Within DD-r2SCANH, a neutral S vacancy in CoCs2S2F in P-3m1 (24-atom cell) (remark: doubtful) is found to have a theoretical widest DOS gap near the Fermi level EF of 0.812 eV, a theoretical energy separation between the highest filled and lowest empty states of 0.812 eV, a total spin moment per cell of 2 μB and a largest local spin magnetic moment μ_spin of 0.909 μB.